Computed values

Q: What does DFT (PBEsol) give for In3Ga2AlN6 (P3m1) (uniaxial strain ∥ [0001]: +1%, transverse dimensions constant)?
A: The energy difference ΔE with respect to the unstrained lattice is 1.260 meV atom⁻¹ and the σ_uniaxial (tensile > 0) is 3.225 GPa.

Task: estimate the DFT (PBE) result for an ultrathin sheet of PtPdSe2S2 (uniaxial strain of +0.5% parallel to the shortest primitive vector).
Answer: energy difference ΔE with respect to the unstrained lattice 0.135 meV atom⁻¹ and uniaxial stress (tension positive) 0.262 N/m

Task: estimate the DFT (PBEsol) result for Rb4TiPtBr12 (P-3m1) (-0.8% equibiaxial strain in (0001)).
Answer: energy difference ΔE with respect to the unstrained lattice 0.612 meV atom⁻¹ and direction-averaged in-plane stress σip (positive for tension) -0.328 GPa

Task: estimate the MACE-MPA-0 (machine-learned potential) result for TiMo2 (Fmmm) (+0.5% equibiaxial strain in (010)).
Answer: energy difference ΔE with respect to the unstrained lattice 0.783 meV atom⁻¹ and direction-averaged in-plane stress σip (positive for tension) 1.563 GPa

Q: What does SevenNet-0 (machine-learned potential) give for rutile vanadium(IV) oxide (P4_2/mnm) (+1.6% biaxial strain in (100), no Poisson relaxation)?
A: The energy difference ΔE with respect to the unstrained lattice is 7.912 meV atom⁻¹ and the direction-averaged in-plane stress σip (positive for tension) is 6.311 GPa.

Task: estimate the PET-OMat-S (machine-learned potential) result for Hf3TiNb2N6 (C2/m) (under uniaxial strain of -1.5% in the [001] direction).
Answer: energy difference ΔE with respect to the unstrained lattice 2.132 meV atom⁻¹ and σ_uniaxial (tensile > 0) -4.244 GPa

Q: What does PET-OMat-S (machine-learned potential) give for IrMn (C2/m) (-1.5% biaxial strain in the (001) plane)?
A: The energy difference ΔE with respect to the unstrained lattice is 1.798 meV atom⁻¹ and the direction-averaged in-plane stress σip (positive for tension) is -1.284 GPa.

Task: estimate the DFT (PBE) result for AgInPCl (P3m1) (+4.5% biaxial strain in the (10-10) plane).
Answer: energy difference ΔE with respect to the unstrained lattice 16.94 meV atom⁻¹ and direction-averaged in-plane stress σip (positive for tension) 1.325 GPa